DFT results

* low-density amorphous structure of InGaZnO4 at 4.75 grams per cubic centimetre, O atom (bonded to 3 In; 3.34 Å from the defect) at an O vacancy holding one H (charge +1; as H on metal; the missing O was bonded to 2 In, 1 Ga and 1 Zn; nearest metals Ga at 2.0 Å, In at 2.0 Å, In at 2.5 Å, Zn at 2.8 Å and Zn at 3.5 Å): LAK on r2SCAN geometries (remark: such values missed their lab check; a learned potential made the glass) electric quadrupole coupling constant C_Q of the O-17 nucleus 5.29 MHz